Q: What does HSE06 on r2SCAN geometries give for an In atom (bonded to 5 O and 1 H; to 5 O without the defect; 1.87 Å from the defect) at an O vacancy holding one H (charge -1; as H on metal; the missing O was bonded to 2 In and 1 Ga; nearest metals In at 1.9 Å, In at 2.1 Å, Ga at 2.9 Å, In at 3.1 Å and Ga at 3.2 Å) in amorphous 4:2:3 indium-gallium-zinc oxide (remark: such values missed their lab check, which had only other elements; a learned potential made the glass; it may ionize in a larger cell; metals trap two of the electrons, and in HSE06 such forms are almost never as stable as charge +1; includes a lasting rearrangement of the glass)?
A: The ¹¹⁵In nuclear quadrupole coupling constant (C_Q) is 76 MHz.

Q: What does scalar-relativistic Hartree-Fock give for an isolated pair of neutral V and Ge atoms (lowest electronic state found, head-on collision, by centre-of-mass energy) (remark: not checked against measurements)?
A: The classical turning point at 1 eV is 2.045 Å, the classical turning point at 3 eV is 1.870 Å, the classical turning point at 10 eV is 1.571 Å, the classical turning point at 30 eV is 1.301 Å, the classical turning point at 100 eV is 1.015 Å and the classical turning point at 300 eV is 0.764 Å.

Task: estimate the HSE06 on r2SCAN geometries result for an O atom (bonded to 4 In at 2.11 to 2.23 Å) in amorphous form of In2O3 (quenched sample no. 4, free of defects) (remark: such values missed their lab check; a learned potential made the glass).
Answer: ¹⁷O quadrupole coupling constant (C_Q) 2.10 MHz

Q: What does transition-state theory on rev-vdW-DF2//r2SCAN+rVV10 (no better than guessing on published processes) give for the initial uptake of (tert-butylimido)tris(dimethylamido)tantalum after the inhibitor aniline (100 Pa; a layer with a one-molecule gap in each cell wherever it stays) on clean Ru(0001) surface versus an a-SiO2 surface with 4.1 OH groups per nm² (precursor pressure of 10 Pa) (remark: this method missed its lab check on sticking probabilities; first steps on ideal surfaces, not a film's selectivity; one patch of a glass that a learned potential made; the limits are for a further step that takes 1 s or no time; the slab has a lower form; this approach missed its lab check on selectivity; uptake on Ru(0001) may be too high)?
A: The lower limit of the common logarithm of the Ru(0001)-to-SiO2 uptake-rate ratio at 250 °C is -7.4, the lower limit of the common logarithm of the Ru(0001)-to-SiO2 uptake-rate ratio at 350 °C is -9.7, the upper bound for the uptake rate on Ru(0001) relative to that on SiO2, as log10, at 250 °C is 0.0 and the upper bound for the uptake rate on Ru(0001) relative to that on SiO2, as log10, at 350 °C is -0.5.

Task: estimate the r2SCAN+rVV10 result for a free-standing (011) slab of polar orthorhombic (Pca21) ZrO2 with 8 cation layers (c as the polar axis, O exchanged for F on the negative surface and F⁻ adsorbed on the positive surface, 1 of each per 1×2 cell of area 76 Å²) (remark: not checked against measurements; includes the effect of the field from its faces' net charge; it may have no barrier to the lower form; only metastable).
Answer: excess normal force per unit width per face along the 5.27 Å cell edge (positive in tension) 0.34 N/m, surface excess stress per side of the slab, at right angles to the 5.27 Å cell axis (negative if compressive) 4.14 N/m and abs. excess shear stress (per face, along the 5.27 Å cell axis) 0.48 N/m

Task: estimate the HSE06 result for Cu on Si's site in diamond cubic Si [Fd-3m] (charge +1, spin 1, about C3v symmetry, nucleus: Si with 4 Si at 2.36 Å, 7.7 Å from the atom with the most spin, mean of 6 alike) (remark: the ground state is unsure).
Answer: Voronoi atomic spin population ρ 0.013 electrons, net s-electron spin within the atom's projector augmented-wave sphere 0.001 electrons, atomic p spin population ρp (PAW sphere) 0.005 electrons and integrated d spin density inside the atomic PAW sphere 0.001 electrons

Task: estimate the PBE0-D3(BJ) on r2SCAN+rVV10 geometries result for one H2 molecule in amorphous MgSiO3 network (deepest energy well in a single cell, centered 2.22 Å from the closest atom of the undisturbed matrix, with a closest contact of 2.21 Å between H and Mg) (remark: not checked against measurements; a learned potential made the glass).
Answer: insertion energy (from the gas phase, negative when bound) -0.16 eV

Q: What does PBE0-D3(BJ)//ωB97X-D3(BJ) give for the gas-phase dissociative electron attachment e⁻ + 4-FC6H4NH2 → C6H4F (SMILES Fc1cc[c]cc1) + NH2⁻ (parent molecule: 4-fluoroaniline) (remark: not checked against measurements)?
A: The reaction threshold energy from thermochemistry at 0 K is 3.85 eV.

Task: estimate the r2SCAN+rVV10 result for HfO2 in the tetragonal P42/nmc structure with Al replacing 6.25% of the cations, charge-balanced by vacancies on 1.56% of the O sites (epitaxially strained to the (001) plane of the polar phase at +1% biaxial strain, in its own lowest-energy orientation, single Hf30Al2O63 SQS) (remark: this method missed its lab check; the tetragonal cell is distorted, and is tetragonal only on average).
Answer: mean strain-clamped static permittivity, electronic plus ionic 28.8, out-of-plane static permittivity at fixed strain, fourfold axis in plane 33.8, ε_min^S (static, smallest principal value) 20.1, intermediate principal static κ at fixed strain 31.9 and maximum principal static dielectric constant, strain-clamped 34.4

Task: estimate the B2GP-PLYP-D3(BJ)//ωB97X-D3(BJ) result for gaseous Sn(OtBu)⁻ (triplet, anion of: (tert-butoxo)tin) (remark: the singlet is spin-contaminated, so the true gap is probably about twice this).
Answer: ΔE_elec(singlet − triplet) 0.21 eV

Q: What does optB88-vdW//rev-vdW-DF2 give for the reaction Co(CO)3(NO)(g) + HCHO(g) → Co(s) + CO2(g) + 3 CO(g) + H2(g) + 1/2 N2(g) (remark: this method missed its lab check, putting depositions too far uphill)?
A: The reaction energy without zero-point or thermal corrections is 0.04 eV, the free energy of reaction, ΔGr, at 200 °C and a partial pressure of 1 bar for each gas is -2.38 eV, the free energy of reaction, ΔGr, at 300 °C and a partial pressure of 1 bar for each gas is -2.82 eV and the free energy of reaction, ΔGr, at 400 °C and a partial pressure of 1 bar for each gas is -3.26 eV.

Task: estimate the ωB97M-V/C-PCM//B3LYP-D4 result for the aqueous cleavage of the Si-O bond of Si(OH)3-OSi(OH)3 (a cluster model of SiO2) by HF (3 further explicit waters, etchant at 1 mol/L, an alternative to the lowest path found, associative path) (remark: this method missed its lab check).
Answer: maximum Gibbs energy rise from the reactants or any minimum to a later transition state at 25 °C 71.7 kJ/mol

Task: estimate the PBEsol ΔSCF on r2SCAN+rVV10 geometries result for a Si atom (in C2H6NSi; bonded to N, and to 3 Rh of the surface) of reacted SiH3(NMe2) (split into C2H6NSi (on Rh) and 3 × H (on Rh)) on pristine rhodium (111) substrate (at a coverage of 1.01/nm²) (remark: its lab check passed, but had no case like this; other products may be lower).
Answer: silicon 2p3/2 electron binding energy below the Fermi level after calibration against a single experimental peak 99.48 eV

Q: What does ωB97M-V/SMD//B3LYP-D4 with no outer waters give for the reaction [Sr(H2O)9]²⁺ + H3SiO4⁻ ⇌ [Sr(H3SiO4)(H2O)6]⁺ + 3 H2O in aqueous solution (ligand, in any protonation state: silicate) (remark: this method missed its lab check; the method's mean absolute error on like measurements is 8.1 log units)?
A: The log10 K_assoc at T = 25 °C is 4.9 and the standard reaction free energy ΔG° at 25 °C is -28.1 kJ/mol.

Task: estimate the r2SCAN result for YPd [Cmcm, orthorhombic] (remark: not checked against measurements).
Answer: ballistic conductance per unit area across the (001) plane 0.739 ×10¹⁵ S/m², ballistic conductance per unit area across the (100) plane 0.566 ×10¹⁵ S/m², ballistic conductance per unit area across the (010) plane 0.405 ×10¹⁵ S/m², ballistic conductance per unit area across the (110) plane 0.569 ×10¹⁵ S/m², ballistic conductance per unit area across the (101) plane 0.687 ×10¹⁵ S/m² and ballistic conductance per unit area across the (011) plane 0.695 ×10¹⁵ S/m²

Q: What does r2SCAN with semicore states give for an In atom (bonded to 5 O at 2.05 to 2.38 Å) in low-density amorphous InGaZnO4 (5.24 g/cm³) (quenched sample no. 2, free of defects) (remark: such values missed their lab check, which had only other elements; a learned potential made the glass)?
A: The ¹¹⁵In nuclear quadrupole coupling constant (C_Q) is -237 MHz.

Task: estimate the PBEsol on rescaled r2SCAN geometries result for a freestanding 0.62-nm-thick (110)-oriented thin film of RuSi [Pm-3m, cubic] (3-atomic-layer-thick film) (remark: this method missed its lab check on elements' work functions).
Answer: work function 4.98 eV

Task: estimate the r2SCAN on r2SCAN+rVV10 geometries result for the reaction Si-C + H2 → Si-H + H-C of one molecule with one Si-C bond in amorphous SiBCN with 8% H (modelled as Si28B24N54C8H10) (mean over 3 typical bonds) (remark: barely checked against measurements; the glass is a bond-switching model; this glass's gap and easiest reactions may be those of defects; probably about 0.2 eV too low, to judge by coupled cluster on molecules; many such bonds gave no path).
Answer: energy of the transition state with respect to the separated reactants (free molecule and glass) 3.13 eV and activation energy relative to the molecule's lowest-energy state next to the bond 1.53 eV

Task: estimate the CCSD(T)//ωB97X-D3(BJ) result for electron-impact cracking of BaF2 gas to BaF⁺ + F + 2e⁻ (remark: not checked against measurements).
Answer: reaction threshold energy from thermochemistry at 0 K 10.78 eV

Task: estimate the PBE0-D3(BJ)//ωB97X-D3(BJ) result for the gas-phase dissociative ionization e⁻ + Ta(iPr)Cl4 → TaCl4 + iPr⁺ + 2 e⁻ (remark: not checked against measurements).
Answer: reaction threshold energy from thermochemistry at 0 K 9.39 eV

Task: estimate the PBEsol result for the (111) symmetric tilt grain boundary with tilt axis [1-10] in C11b MoSi2 (remark: not checked against measurements).
Answer: ideal work of separation 3.37 J/m^2

Q: What does ωB97M-V//ωB97X-D3(BJ) give for the product complex of the gas-phase oxygen transfer MoO2Br2 + CO → MoOBr2 + CO2 (singlet) (remark: not checked against measurements; spin-contaminated)?
A: The enthalpy at 298 K with respect to the infinitely separated reactants is 37.3 kJ/mol.

Task: estimate the RPBE on PBEsol geometries result for Cu-site Al impurity at the edge dislocation (b = 1/2⟨110⟩) in Cu [Fm-3m, cubic] (b = 1/2⟨110⟩, ξ ∥ ⟨112⟩, (111) glide plane, defect repeated periodically every 8.7 Å along the line) (remark: the same calculation in r2SCAN missed its lab check).
Answer: segregation energy to the dislocation, sign chosen so that positive means attraction 0.09 eV

Q: What does PBEsol on HSE06 geometries give for an N vacancy (charge 0; spin moment 1 μB; 3.3 Å into the amorphous Si3N4 from the interface; nearest its centre are Si at 1.5 Å, Si at 1.5 Å and Si at 1.8 Å) in a stack of Si3N4/Si(001) (remark: atoms' shifts narrowly missed their lab check; one small model of the interface)?
A: The initial-state shift in the 1s binding energy of one nitrogen atom caused by the defect centered 2.9 Å away is -0.03 eV, the defect-induced ΔEB(N 1s) (initial state, one atom 3.0 Å from the defect center, 3rd highest of 3 distinct values there) is -0.20 eV, the initial-state N 1s core-electron binding energy shift (ΔCEBE) induced by the defect on one atom lying 3.0 Å from its centre, the 2nd of 3 classes at that radius from highest to lowest value is -0.07 eV, the initial-state N 1s core-electron binding energy shift (ΔCEBE) induced by the defect on one atom lying 3.0 Å from its centre, the highest in value of 3 classes at that radius is 0.02 eV, the initial-state shift in the 1s binding energy of one nitrogen atom caused by the defect centered 3.1 Å away is 0.21 eV and the defect-induced Si 2p XPS binding energy shift in the initial-state approximation for the one atom of the lower-valued of 2 types located 3.4 Å from the center of the defect is 0.04 eV.

Task: estimate the LAK on r2SCAN geometries result for an O atom (bonded to 1 In, 1 Ga and 2 Zn; 2.95 Å from the defect) at interstitial H (charge -1; as H on metal; nearest metals Zn at 1.7 Å, Zn at 1.8 Å, Ga at 2.2 Å, Zn at 2.9 Å and Zn at 3.1 Å) in amorphous 1:1:2 indium-gallium-zinc oxide (remark: such values missed their lab check; a learned potential made the glass; usually not the lowest form at this charge; includes a lasting rearrangement of the glass).
Answer: ¹⁷O quadrupole coupling constant (C_Q) 2.22 MHz

Task: estimate the r2SCAN-D4//ωB97X-D3(BJ) result for the reaction NbCl5(g) + SiH2Cl2(g) → Nb(SiHCl2)Cl4(g) + HCl(g) (remark: not checked against measurements).
Answer: ΔH_rxn at 298 K 102.9 kJ/mol

Task: estimate the PBE0-D3(BJ)//ωB97X-D3(BJ) result for the gas-phase electron-impact dissociative ionization Ir(C2H4)(CO) + e⁻ → C2H4⁺ + Ir(CO) + 2e⁻ (remark: not checked against measurements).
Answer: reaction threshold energy from thermochemistry at 0 K 11.97 eV

Q: What does r2SCAN+rVV10 give for B_Te in alpha-Bi2Te3 (6c site, 3 Bi and 2 Te neighbors at an average distance of 3.36 Å)?
A: The Bader charge of the B atom in charge state +3 is -0.11 e, the Bader charge of the B atom in charge state -1 is -0.10 e and the Bader charge of the B atom in charge state -2 is -0.58 e.

Task: estimate the r2SCAN result for an extra O atom in amorphous Ir45Ta55 (mean over cells, without zero-point energy) (remark: not checked against measurements; a site's energy may be too low, if the glass itself settled; for H in metallic glasses such barriers are mostly above the measured ones; a learned potential made the glass).
Answer: activation energy for diffusion Qd 2.21 eV

Q: What does PBE0-D3(BJ) give for the gas-phase reaction Ti(tBu)(OMe)3 → Ti(OMe)3 + tBu?
A: The bond-breaking enthalpy at 298 K is 189.7 kJ/mol and the reaction entropy at 298 K and 1 bar is 230 J/(mol K).

Task: estimate the r2SCAN result for Cu_Nb in Nb4N3 [I4/mmm, tetragonal] (lowest of the nonequivalent sites, elemental-reference or zero-vacancy-energy bounds for the rich limits, equilibrium with other compounds disregarded) (remark: not checked against measurements).
Answer: Cu impurity formation energy in the Nb-rich limit, referenced to bulk Cu 2.28 eV and Cu impurity formation energy in the N-rich limit, referenced to bulk Cu 0.65 eV

Q: What does HSE06 on r2SCAN+rVV10 geometries give for orthorhombic antipolar ZrO2 (space group No. 61, Pbca) containing gallium on 6.25% and tantalum on 6.25% of its cation sites (cell and ions relaxed to zero stress, single Zr28Ga2Ta2O64 SQS cell) (remark: not checked against measurements)?
A: The theoretical bandgap (counting any defect levels) is 5.20 eV.